Simulation summary

Calculations on a neutral Al-on-Ag antisite in AgAlO2 (P63/mmc) (32-atom cell) with DFT (PBEsol) yield an average outward displacement of the defect's nearest neighbors of -0.095 angstrom and a maximum host-atom displacement of 0.095 angstrom.